Calculated properties

AM05 run on Sn2CaSe3 [Immm, #71] finished: direction-averaged hole mass m_h (harmonic mean) = 0.141 m₀
r²SCAN run on GaLuCsF7 [Amm2, #38] (remark: doubtful) finished: direction-averaged hole mass m_h (harmonic mean) = 3.804 m₀